Within HISS, C on O's site next to Si on Hf's site in monoclinic HfO2 (P21/c) (on the O site with 4 Hf neighbours at a mean 2.20 Å, net spin 1 μB at charge +1 and 0 μB at charge 0) (remark: it has rearranged away from the named sites; one charge is never the lowest (negative U); the host also self-traps holes; such barriers missed their lab check, and real ones can be far lower) is found to have a classical barrier to hole trapping by the defect in charge state 0, from configuration-coordinate curves of 1.72 eV and an E_b (Marcus), hole capture, q = 0 of 1.80 eV. Ca on Ga's site next to a vacancy of Ga in beta-Ga2O3 (C2/m) (on the Ga site with 4 O neighbours at a mean 1.84 Å and the Ga site with 4 O neighbours at a mean 1.84 Å, net spin 4 μB at charge +2 and 3 μB at charge +1, in a metastable form at charge +1) was studied in DFT (r2SCAN) (remark: it has rearranged away from the named sites; one charge is never the lowest (negative U); the same atoms are lower as another defect; the spin is unsure; the carrier changes its orbital on the way; one charge would lose its carrier to a band; a real capture probably passes through an excited state; the host also self-traps holes; from an extrapolated curve; such barriers missed their lab check, and real ones can be far lower), where its classical barrier to hole trapping by the defect in charge state +1, from configuration-coordinate curves equals 0.25 eV and its E_b (Marcus), hole capture, q = +1 equals 0.23 eV. Within DD-r²SCAN, a pair made of a Cu dopant on a Zn site and an O vacancy in wurtzite zinc(II) oxide (net spin 1 μB at charge +2 and 0 μB at charge +1) (remark: such barriers missed their lab check, and real ones can be far lower) is found to have a classical barrier for electron capture at charge state +2 (configuration-coordinate diagram) of 0.03 eV, a Marcus barrier for electron capture in charge state +2 of 0.02 eV and an E_b (Marcus), hole capture, q = +1 of 0.51 eV.